Calculations on PtPb₃Se₃Te in P4/mmm, #123 with GGA-PBEsol yield a V/N of 26 Å³/atom.
With GGA-PBE, we obtain for La₂CoAlO₆ in P4/mmm, #123 (+2% biaxial strain in the (100) plane, other dimensions held) (remark: doubtful: the k-mesh, or the interpolation on it, may be too coarse) a spin polarization P close to the Fermi level of -39.59 % and a largest single-site spin moment (m_max) of 0.221 μ_B.
Calculations on ZnSnO₃ in R3c, #161 with r²SCAN yield a calculated energy gap of 1.6 eV. When ZnSnO3 (R3c) is measured, the band gap is 3.4 eV.
With HSE06@PBE, we obtain for a sheet of Ge2NCl (+1% biaxial strain in its plane) an electron affinity of 3.8 eV.
With GGA-PBEsol, we obtain for Ag₂Li₃F₅ in I4/mmm, #139 (at 6 GPa) a calculated energy gap of 0.0 eV.
With r²SCAN+SOC, we obtain for Sr₂NbTiO₆ in P4/mmm, #123 (-1% uniaxial strain along [001]) a density of states within about 0.2 eV of the Fermi energy of 0.208 states/eV per atom.
Calculations on ordered Si₀.₁₂₅Ge₀.₈₇₅ in Amm2, #38 (+2% uniaxial strain along [010]) with DFT-LDA yield a V/N of 23 Å³/atom.
Calculations on CaZnW₂O₈ in P2, #3 with PET-OMAD-S (machine-learned potential) yield a V/N of 12 Å³/atom.
With GGA-PBEsol, we obtain for BaMnPAs in I4/mmm, #139 (at 2 GPa) a V/N of 21 Å³/atom.
Calculations on PtNiGe₂ in Pmn2₁, #31 (+1% biaxial strain in the (001) plane) with LDA+SOC yield a density of states within about 0.2 eV of the Fermi energy of 0.333 states/eV per atom.
Calculations on Heusler MgNi₂In in Fm3̄m, #225 (-0.75% biaxial strain in the (001) plane) with AM05 yield a calculated energy gap of 0.0 eV.
With GGA-PBE, we obtain for GeSiN2O in P21 (-2% biaxial strain in the (100) plane) a calculated energy gap of 3.8 eV.